{"formula": "a-InGaZnO (In:Ga:Zn = 3:1:1)", "case": "In atom (bonded to 5 O; to 6 O without the defect; 2.63 Å from the defect) at an O vacancy (charge +2; the missing O was bonded to 3 In; nearest metals In at 2.6 Å, In at 2.6 Å, In at 2.7 Å, In at 3.1 Å and In at 3.5 Å)", "xc": "r2SCAN meta-GGA", "remark": "not checked against measurements; a learned potential made the glass; without the cell's charged background, about 0.2 eV higher per unit of positive charge; with the core hole its sign may differ", "initial-state In 1s binding-energy shift (relative to its element's mean in the defect-free film) [eV]": 0.34, "initial-state In 1s binding-energy shift (relative to the same atom without the defect) [eV]": 0.30}